Computed values

| formula | space group | system | method | remark | result |
|---|---|---|---|---|---|
| PbSn4S5 | I4 | (100) surface, 4.6 Å film | HSE | - | surface formation energy 0.18 J m-2 |
| Al4 Ir1 Ni1 Rh2(10-10) surface | R-3m | film thickness 3.6 Å | HSE | doubtful: it includes the strain energy of another functional's geometry | surface formation energy 2.25 J m-2 |
| Mo2STe3 | Pmn21 | sheet, 2 layers | mTASK | doubtful | CBM depth below vacuum 3.26 eV |
| Ba2 La2 O12 W2 Zn1 | R-3 | neutral native La interstitial (La_i), 38-atom simulation cell | GGA-PBEsol | - | total spin magnetic moment of the cell 1 μB; maximum site-projected spin moment 0.203 μB |
| Ge4 S3 Sn3 Te4 | Cm | - | GGA-PBEsol | - | calculated ε(lowest unoccupied) − ε(highest occupied) 0.108 eV |
| Ti5Si3 (pentatitanium trisilicide) | P63/mcm | Y replacing Ti (YTi) (8-fold site), 1 in every 20 substituted | r²SCAN | - | energy of substitution 2.46 eV |
| Ta3B4 | Immm | Cl substituting for B (9-fold site), 1 in 20 | GGA-PBEsol | - | energy of substitution 5.96 eV |
| Hf4 S9 Te1 V1 | P3m1 | neutral S-site vacancy (v_S) (site 2 of 9), 45-atom simulation cell | rVV10 | - | electronic density of states near the Fermi level (within about 0.4 eV) 0.405 states/eV per atom; spin polarisation near the Fermi level 32.52 %; total spin magnetic moment of the cell 3.487 μB; maximum site-projected spin moment 1.247 μB |
| Cd7 Se5 Te3 Zn1 | Pm | P replacing Se (PSe) (site 2 of 5), 1 in every 10 substituted | r²SCAN | - | unit-cell parameter a 7.580 Å; cell parameter along the b axis 4.378 Å; cell parameter along the c axis 14.47 Å; ⟨d⟩ from the doped site to its 4 NNs 2.515 Å; volume change per atom -0.939 % |
| OsTe2 | Pnnm | (100) surface, 5.3 Å film | r²SCAN | - | surface formation energy 1.72 J m-2 |
| Sb4Se3 | R-3m | neutral O interstitial, 28-atom cell, Se-rich | SevenNet-0 (machine-learned potential) | doubtful: it includes the strain energy of another functional's geometry | defect formation energy -0.68 eV |
| Mn2FeGe3 | Cmmm | neutral Ge-on-Fe antisite, 36-atom cell, from the pure elements | SevenNet-0 (machine-learned potential) | - | defect formation energy 1.38 eV |
| Al1 Hf1 Ir2 Sr1(100) surface | I-4m2 | film thickness 8.5 Å | HLE17 | - | electronic density of states near the Fermi level (within about 0.2 eV) 0.484 states/eV per atom |
| Fr2 I4 Sn1(001) surface | I4/mmm | film thickness 9.6 Å | HSE12s | - | calculated E_gap 1.32 eV |
| Bi1 Br6 Cs1 Li2 | R-3 | - | PET-OMat-S+D3(BJ) (machine-learned potential) | - | lowest Γ-point phonon frequency excluding acoustic modes (imaginary reported as negative) 29.93 cm⁻¹ |
| CsAuTe2Se | C2/c | - | LDA | - | hole eff. mass (directional harmonic avg.) 0.796 m_0 |